With r2SCAN+rVV10, we obtain for the reaction NH3(g) + Cl* → NH2* + HCl(g) (exchange with a surface group; the molecule's H atom bonds to the surface group's Cl atom, and the rest of the molecule stays on the surface) at a surface In atom on otherwise clean InN(10-10) (a neighbouring N bears H, 1.61 nm² cell) (remark: the saddle covers only part of the step; the saddle may be that of another motion) a Bader charge on the reacting In atom in the transition state of 1.60 e, a Bader charge on the reacting Cl atom in the transition state of -0.64 e, a Bader charge on the reacting N atom in the transition state of -1.11 e and a Bader charge on the reacting H atom in the transition state of 0.35 e.
With r2SCAN+rVV10, we obtain for the etch step *AsH + HF(g) → F (on 1 In) + *AsH-H (HF splitting its H-F bond; once the site has reacted with 1 HF) on In0.5Ga0.5As(110) (clean surface) (computational cell spanning 1.46 nm² in the surface plane) (remark: the alloy is an ordered stand-in; the saddle covers only a later part of the step; charges from the smooth valence density) a Bader charge on the reacting In in the TS of 1.20 e, a Bader charge on the reacting As in the TS of -0.15 e, a Bader charge on the reacting F in the TS of -0.72 e and a Bader charge on the reacting H in the TS of 0.23 e.